First-principles data

Ni2PCl (No. 156) by DFT (PBEsol) => total magnetic moment per atom 0.11 μ_B/atom
ZnCr2O4 (Fd-3m), spins ferromagnetic by HSE03 => total magnetic moment per atom 0.86 μ_B/atom
MoVS3Se (No. 156) by PBE+D3(BJ) => total magnetic moment per atom 0.12 μ_B/atom
VZrS4, sheet by DFT (PBEsol) => total magnetic moment per atom 0.16 μ_B/atom
Pb2ZrRuO6 (No. 225), lattice parameters set to Ba2ZrRuO6 values by DFT (PBEsol) => total magnetic moment per atom 0.20 μ_B/atom
Fe4N (Pm-3m), +1% uniaxial strain along [001] by LDA (VWN) => total magnetic moment per atom 1.46 μ_B/atom [experiment: unstrained Fe4N (cubic, Pm-3m): saturation moment per atom = 1.78 μB (low temperature)]
CrVAs2Cl2 (No. 187), lattice parameters set to CrTaAs2Cl2 values by DFT-LDA => total magnetic moment per atom 0.07 μ_B/atom
RhNiCu (No. 107), +1% (001) biaxial strain by rSCAN => total magnetic moment per atom 0.53 μ_B/atom
Ni5Pd3 (No. 139) by DFT (PBE) => total magnetic moment per atom 0.59 μ_B/atom
VZrSe4, isolated sheet by PBE+rVV10L => total magnetic moment per atom 0.19 μ_B/atom
Sr4Ir3CrO12 (No. 2) by PBE+U => total magnetic moment per atom 0.13 μ_B/atom
ScLaBiFeO6 (R3), +1.5% uniaxial strain along [0001] by DFT (PBEsol) (remark: not the ground state) => total magnetic moment per atom 0.50 μ_B/atom
Li2CrF6 (P42/mnm), +1% uniaxial strain along [001], other dimensions held by DFT (PBEsol) => total magnetic moment per atom 0.22 μ_B/atom
ZnMn2Se4 (No. 227), -1.5% (001) biaxial strain by DFT (PBEsol) => total magnetic moment per atom 1.05 μ_B/atom
Bi2FeAlO6 (No. 146), +6.75% shear, axes [1-100] and [0001] by SCAN => total magnetic moment per atom 0.50 μ_B/atom
Cd3Ni3B4O12 (No. 146) by PBE+U => total magnetic moment per atom 0.09 μ_B/atom